{"compound": "ScZnTlC2", "space_group": "P-4m2", "system": "at 10 GPa", "method": "PET-OMAD-S (machine-learned potential)", "cell volume per atom [Å^3/atom]": 14.6}
{"compound": "Ga6AlAs6Sb", "space_group": "Cm, No. 8", "method": "PET-MAD-S 1.6 (machine-learned potential)", "cell volume per atom [Å^3/atom]": 23.7}
{"compound": "ordered Ba3Si0.5Ge0.5O5", "space_group": "I-42m, No. 121", "system": "-1% (110) biaxial strain", "method": "MACE-MPA-0 (machine-learned potential)", "cell volume per atom [Å^3/atom]": 17.7}
{"compound": "Hf6CO", "space_group": "P312, No. 149", "method": "r²SCAN", "cell volume per atom [Å^3/atom]": 17.6}
{"compound": "ordered W0.5Mo0.5O3", "space_group": "P4cc, No. 103", "system": "-1% (100) biaxial strain", "method": "GGA-PBE", "cell volume per atom [Å^3/atom]": 13.7}
{"compound": "Ca7La", "space_group": "P-6m2", "system": "-3% biaxial strain in the (0001) plane", "method": "GGA-PBEsol", "cell volume per atom [Å^3/atom]": 37.7}
{"compound": "Al3P2As", "space_group": "P3m1, No. 156", "method": "LDA", "cell volume per atom [Å^3/atom]": 20.8}
{"compound": "Ga5AlN6", "space_group": "Cm, No. 8", "system": "+1.2% (001) biaxial strain", "method": "GFN1-xTB (tight binding)", "cell volume per atom [Å^3/atom]": 13.1}